Calculated properties

We ran hybrid DFT (HSE06) on Sr3CoC3N3 (P6_3/m) and found that its computed bandgap energy is 1.69 eV.
We ran hybrid DFT (HSE06) on orthorhombic dirubidium molybdate (Pnma) and found that its computed lowest direct bandgap is 6.17 eV, its computed E_g^SOC is 6.17 eV, its ρ is 3.63 g/cm³ and its ΔE vs. competing phases is -167 meV/atom. As measured, it has a density of 3.831 g/cm³ (II, orthorhombic, Pmcn setting, X-ray powder diffraction).
When the Pd5Si2(111) surface (C2/c) is calculated with DFT (r2SCAN) (remark: on (111), with the saddle 0.01 eV below the gas), the r²SCAN barrier height E_b for dissociative chemisorption of gaseous H2 is 0 eV.
When Cu on Be's site in Be2Sn2AsP3 (C2) is calculated with the study of a defect (r2SCAN, against HSE06's band edges), the ΔH_f of the defect at E_F = E_VBM + E_g/2 in its most favorable growth limit is 0.43 eV and the defect formation energy at mid-gap on the lowest-energy site under the most favorable growth conditions is 0.43 eV.
When the Al2Ge2O7(11-1) surface (C2/c) is calculated with G₀W₀@r2SCAN, with the vacuum from r2SCAN, the EA (G0W0, most stable surface) is 2.97 eV and the ionisation energy of the most stable surface (G₀W₀) is 9.99 eV.
When Mn2Li6O7 (P-1) is calculated with DFT (r2SCAN), the cell volume per atom is 8.6 Å³/atom.
When LaSeS5 (P1) is calculated with derived from HSE06, and from the study of self-trapping (r2SCAN+rVV10, with the carrier's self-interaction removed), with any spin-orbit correction, the computed E_g (incl. any SOC shift) − STH level depth is 1.28 eV.
When Sn8Ga7Pt8Sb (F-43m) is calculated with DFT (r2SCAN), the shear modulus is 30 GPa and the E is 82 GPa.
When the (010) surface of Hf4C3 (C2/c) is calculated with DFT (r2SCAN), the surface formation energy is 2.73 J/m².
We ran DFT (r2SCAN) on full-Heusler GaTaFe2 and found that its largest local moment is 1.99 μ_B, its volume magnetization μ_0M is 0.00 T, its absolute value of the spin polarization at E_F is 0.00 % and its E(lowest non-FM order) − E(FM) is -14 meV per magnetic atom.
When Sn2GaLa5 (I4/mcm) is calculated with DFT (r2SCAN), the ρ is 6.38 g/cm³, the ΔE vs. competing phases is 5 meV/atom, the cohesive energy of the solid is 4.37 eV/atom and the density of states at the Fermi energy is 0.79 per eV per atom.
We ran r2SCAN+rVV10 on Au3F8 (P2_1/c) and found that its energy cost of exfoliation per unit area (ΔE_exf) is 26.1 meV/Å^2 and its exfoliation energy excluding the vdW contribution is 12.6 meV/Å^2.